Computed values

## γ-nickel (100), Ni-terminated, with Ni beneath
r2SCAN meta-GGA results
magnetization integrated within the sphere around each topmost Ni atom: 0.86 Bohr magnetons

## ZrxY1−xSi (x = 0.5) [Cmcm], random solid solution
r2SCAN meta-GGA results
heat of mixing: 52.3 meV/atom
interaction parameter Ω: 0.418 eV per shared site
mass per unit volume: 5.02 g cm⁻³
volume expansion relative to Vegard's rule: -0.4 %

## Al2SbAs [P-4m2], Sb vacancy, in the growth that favours it most
r2SCAN+rVV10 with HSE06 band edges results
remark: further charges may be stable
ΔE_f(q = +3) with the Fermi energy at the VBM: 2.64 eV
ΔE_f(q = +2) with the Fermi energy at the VBM: 2.55 eV
ΔE_f(q = +1) with the Fermi energy at the VBM: 2.33 eV
ΔE_f(q = 0) with the Fermi energy at the VBM: 2.82 eV
ΔE_f(q = -1) with the Fermi energy at the VBM: 3.29 eV
ΔE_f(q = -2) with the Fermi energy at the VBM: 5.14 eV

## Ti-Cu compound Ti2Cu3 [P4/nmm], (101) facet, terminated by a half layer of Cu, with TiCu beneath
r2SCAN meta-GGA results
E_vac − E_F: 3.8 eV

## Ra2In2O5 [Ima2], In vacancy, site 4b at 0.25 0.56 0.02, in the growth that favours it most
r2SCAN with HSE06 band edges results
remark: further charges may be stable
defect formation energy at mid-gap: 2.72 eV

## gallium monophosphide, interstitial titanium (Ti_i) diffusion, zinc-blende, singly positive, unpaired electrons: 3
RPA+ on r2SCAN's orbitals results
migration barrier in all three dimensions: 1.84 eV

## NH4NaSO4·2H2O [P212121], (001) surface, ending in H over H and 2 O, from the bulk band edges
HSE06 hybrid DFT results
ionisation energy: 7.9 eV

## scandium iron silicide (Sc3Fe2Si3) [Cmcm], pair of Fe_Si and Si_Fe antisite defects, charge: 0
r2SCAN meta-GGA results
antisite pair formation energy (nearby sites): 2.06 eV

## Ba-Au-In compound Ba5Au2In [I4/mcm]
r2SCAN meta-GGA results
nearest-neighbour spacing d(Au–Au): 3.11 Å
closest Ba–Au contact distance: 3.45 Å
closest Ba–In contact distance: 3.79 Å

## BaGa2Se4 [Cccm], Ga vacancy, in the growth that favours it most
r2SCAN+rVV10 with HSE06 band edges results
defect formation energy at mid-gap: 2.20 eV

## polar orthorhombic hafnium(IV) oxide [Pca21], lead substituting for hafnium (PbHf)
HSE06 hybrid DFT results
E(−2/0) - E_VBM: 3.02 eV
E_CBM - E(−2/0): 3.06 eV

## C1 N4 Si2 [Aea2], tin substituting for carbon (SnC)
DD-RSH-CAM results
PL FWHM (300 K, electron capture, initial charge 0): 0.80 eV

## calcium ruthenium oxide (Ca4RuO6) [R-3c], (10-11) facet, O-terminated, with 2 Ca beneath, from the bulk band edges
HSE06 hybrid DFT results
ionisation energy: 3.4 eV

## K2SnBr6 [P4/mnc], (101) surface, ending in Br over KBr, from the bulk band edges
HSE06 hybrid DFT results
ionisation energy: 7.2 eV

## ordered Hf0.5Zr0.5O2 [Pc], strontium substituting for hafnium next to an oxygen vacancy (SrHf–VO), ordered alloy phase
HSE06 hybrid DFT results
pair binding energy for E_F = E_v + E_g/2 (isolated defects minus complex): 1.78 eV
pair binding energy for n-type limit, E_F = E_c (isolated defects minus complex): -0.01 eV
pair binding energy for neutral defects (isolated defects minus complex): 6.99 eV

## Ba2SeS [R-3m], interstitial S
HSE06 hybrid DFT results
remark: further charges may be stable
E(0/+2) - E_VBM: 0.27 eV
E_CBM - E(0/+2): 2.63 eV
E(−2/0) - E_VBM: 2.62 eV
E_CBM - E(−2/0): 0.28 eV